Simulation summary

ScNbO4 (Pmn21), -3% uniaxial strain along [001], other dimensions held / PET-OMat-S (machine-learned potential) / energy difference ΔE with respect to the unstrained lattice 8.578 meV atom⁻¹ / σ (uniaxial, tension positive) -7.858 GPa
HgCd2S2Se (P3m1) / PET-OMat-S (machine-learned potential) / Voigt–Reuss–Hill shear modulus 16.05 GPa / Young's modulus (Voigt–Reuss–Hill average) 43.38 GPa / C11 75.28 GPa / C12 37.56 GPa / C13 32.60 GPa / C33 81.61 GPa
As1 O10 P1 Sb2 (C2) / DFT (PBE) / volume 13 Å³/atom
Li1 Rb2 Te3 (Cmcm) / PET-OMat-S (machine-learned potential) / lowest optical phonon frequency at Γ (imaginary shown as negative) -160.2 cm-1